- Sc4Sb2PSe in P2/m: r²SCAN unscreened intraband plasma energy 3.53 eV, minimum unscreened ħω_p over polarizations 3.34 eV, lowest plasmon frequency 16.71 eV, solar absorptivity of the opaque material 59 %, visible light transmittance of a 10 nm film 37 %, hyperbolic bandwidth 0.00 eV
- orthorhombic Pt-Cu-Al compound Pt6CuAl5 in Immm: r²SCAN unscreened intraband plasma energy 5.59 eV, minimum unscreened ħω_p over polarizations 4.87 eV, lowest plasmon frequency 19.77 eV, −Re(ε)/Im(ε) at a wavelength of 633 nm 0.17, solar absorptivity of the opaque material 38 %, visible light transmittance of a 10 nm film 37 %
- orthorhombic potassium platinum germanide KPt5Ge2 in Immm: r²SCAN unscreened intraband plasma energy 4.42 eV, minimum unscreened ħω_p over polarizations 3.47 eV, lowest plasmon frequency 13.85 eV, −Re(ε)/Im(ε) at a wavelength of 633 nm 0.10, solar absorptivity of the opaque material 41 %, visible light transmittance of a 10 nm film 22 %
- orthorhombic nickel copper silicide Ni6Cu5Si in Cmmm: r²SCAN unscreened intraband plasma energy 4.10 eV, minimum unscreened ħω_p over polarizations 3.83 eV, lowest plasmon frequency 15.21 eV, −Re(ε)/Im(ε) at a wavelength of 633 nm 0.54, solar absorptivity of the opaque material 35 %, visible light transmittance of a 10 nm film 28 %
- NbCrB2 in Amm2: r²SCAN unscreened intraband plasma energy 4.57 eV, minimum unscreened ħω_p over polarizations 4.09 eV, lowest plasmon frequency 22.95 eV, solar absorptivity of the opaque material 43 %, visible light transmittance of a 10 nm film 22 %, hyperbolic bandwidth 0.00 eV
- NiCu3 in Pmmm: r²SCAN unscreened intraband plasma energy 6.13 eV, minimum unscreened ħω_p over polarizations 5.94 eV, lowest plasmon frequency 10.85 eV, −Re(ε)/Im(ε) at a wavelength of 633 nm 0.54, solar absorptivity of the opaque material 31 %, visible light transmittance of a 10 nm film 25 %
- rhombohedral Y8PTe4S3 in R-3m: r2SCAN+rVV10 unscreened intraband plasma energy 2.84 eV, minimum unscreened ħω_p over polarizations 1.67 eV, lowest plasmon frequency 16.64 eV, solar absorptivity of the opaque material 51 %, visible light transmittance of a 10 nm film 42 %, hyperbolic bandwidth 0.77 eV
- Y2Pt3InAl4 in P-4m2: r²SCAN unscreened intraband plasma energy 4.79 eV, minimum unscreened ħω_p over polarizations 2.92 eV, lowest plasmon frequency 15.01 eV, −Re(ε)/Im(ε) at a wavelength of 633 nm 0.68, solar absorptivity of the opaque material 38 %, visible light transmittance of a 10 nm film 37 %
- tetragonal Sr-Ga-Al compound SrGa4Al3 in P4/mmm: r²SCAN unscreened intraband plasma energy 6.03 eV, minimum unscreened ħω_p over polarizations 2.79 eV, lowest plasmon frequency 13.21 eV, −Re(ε)/Im(ε) at a wavelength of 633 nm 0.26, solar absorptivity of the opaque material 30 %, visible light transmittance of a 10 nm film 17 %
- trigonal Y3P2Se in P-3m1: r²SCAN unscreened intraband plasma energy 3.77 eV, minimum unscreened ħω_p over polarizations 2.57 eV, lowest plasmon frequency 1.48 eV, onset of interband transitions 0.48 eV, width of the transparency window above the plasmon 0.50 eV, solar absorptivity of the opaque material 61 %
- orthorhombic Ti6AsN4 in Cmcm: r²SCAN unscreened intraband plasma energy 2.86 eV, minimum unscreened ħω_p over polarizations 2.48 eV, lowest plasmon frequency 16.15 eV, −Re(ε)/Im(ε) at a wavelength of 633 nm 0.32, solar absorptivity of the opaque material 37 %, visible light transmittance of a 10 nm film 24 %
- tetragonal Ir-Cu-Zn compound IrCuZn2 in P4/mmm: r²SCAN unscreened intraband plasma energy 5.55 eV, minimum unscreened ħω_p over polarizations 5.03 eV, lowest plasmon frequency 15.41 eV, −Re(ε)/Im(ε) at a wavelength of 633 nm 0.02, solar absorptivity of the opaque material 40 %, visible light transmittance of a 10 nm film 30 %
- tetragonal Ca-In-Ga compound Ca3In12Ga in P4/mmm: r²SCAN unscreened intraband plasma energy 5.71 eV, minimum unscreened ħω_p over polarizations 4.27 eV, lowest plasmon frequency 11.51 eV, −Re(ε)/Im(ε) at a wavelength of 633 nm 2.1, solar absorptivity of the opaque material 15 %, visible light transmittance of a 10 nm film 20 %
- Hf3Rh4Zn in R-3m: r²SCAN unscreened intraband plasma energy 4.60 eV, lowest plasmon frequency 12.57 eV, solar absorptivity of the opaque material 49 %, visible light transmittance of a 10 nm film 39 %, hyperbolic bandwidth 0.00 eV, mean imaginary part of the interband dielectric function from 800 to 2500 nm 20
- orthorhombic Lu-Pt-Ga compound LuPtGa in Pnma: r²SCAN unscreened intraband plasma energy 4.55 eV, minimum unscreened ħω_p over polarizations 3.69 eV, lowest plasmon frequency 14.83 eV, −Re(ε)/Im(ε) at a wavelength of 633 nm 0.13, solar absorptivity of the opaque material 41 %, visible light transmittance of a 10 nm film 37 %
- orthorhombic Mg-Ga compound Mg2Ga in Cmcm: r²SCAN unscreened intraband plasma energy 6.79 eV, minimum unscreened ħω_p over polarizations 5.22 eV, lowest plasmon frequency 12.46 eV, −Re(ε)/Im(ε) at a wavelength of 633 nm 1.1, solar absorptivity of the opaque material 19 %, visible light transmittance of a 10 nm film 12 %
- Y3Au2Ga4 in C2/m: r²SCAN unscreened intraband plasma energy 3.16 eV, minimum unscreened ħω_p over polarizations 2.70 eV, lowest plasmon frequency 13.50 eV, −Re(ε)/Im(ε) at a wavelength of 633 nm 0.14, solar absorptivity of the opaque material 44 %, visible light transmittance of a 10 nm film 26 %
- rhombohedral thorium rhodium hydride ThRhH6 in R-3m: r²SCAN unscreened intraband plasma energy 3.56 eV, minimum unscreened ħω_p over polarizations 3.31 eV, lowest plasmon frequency 15.30 eV, onset of interband transitions 0.32 eV, solar absorptivity of the opaque material 66 %, visible light transmittance of a 10 nm film 73 %
- tetragonal Fe-Cu-Al compound Fe3CuAl4 in P4/mmm: r²SCAN unscreened intraband plasma energy 3.26 eV, minimum unscreened ħω_p over polarizations 2.13 eV, −Re(ε)/Im(ε) at a wavelength of 633 nm 0.06, solar absorptivity of the opaque material 44 %, visible light transmittance of a 10 nm film 27 %, mean imaginary part of the interband dielectric function from 800 to 2500 nm 38
- monoclinic bismuth magnesium oxide BiMg2O4 in C2/m: r²SCAN unscreened intraband plasma energy 1.75 eV, minimum unscreened ħω_p over polarizations 0.42 eV, lowest plasmon frequency 1.36 eV, onset of interband transitions 2.30 eV, width of the transparency window above the plasmon 0.94 eV, solar absorptivity of the opaque material 81 %
- orthorhombic La-Rh-Zn-In compound LaRhZnIn3 in Pmma: r²SCAN unscreened intraband plasma energy 3.72 eV, minimum unscreened ħω_p over polarizations 3.33 eV, lowest plasmon frequency 12.72 eV, −Re(ε)/Im(ε) at a wavelength of 633 nm 0.02, solar absorptivity of the opaque material 44 %, visible light transmittance of a 10 nm film 19 %
- orthorhombic Nb-Co compound NbCo5 in Cmmm: r²SCAN unscreened intraband plasma energy 3.87 eV, minimum unscreened ħω_p over polarizations 2.88 eV, lowest plasmon frequency 13.51 eV, solar absorptivity of the opaque material 37 %, visible light transmittance of a 10 nm film 11 %, hyperbolic bandwidth 0.00 eV
- orthorhombic Ta-Ni-Rh compound Ta2Ni3Rh3 in Pmmm: r²SCAN unscreened intraband plasma energy 3.30 eV, minimum unscreened ħω_p over polarizations 2.87 eV, lowest plasmon frequency 9.60 eV, solar absorptivity of the opaque material 40 %, visible light transmittance of a 10 nm film 9 %, hyperbolic bandwidth 0.00 eV
- La3Zn3Al in C2/m: r²SCAN unscreened intraband plasma energy 1.97 eV, minimum unscreened ħω_p over polarizations 1.81 eV, lowest plasmon frequency 11.94 eV, −Re(ε)/Im(ε) at a wavelength of 633 nm 0.21, solar absorptivity of the opaque material 38 %, visible light transmittance of a 10 nm film 22 %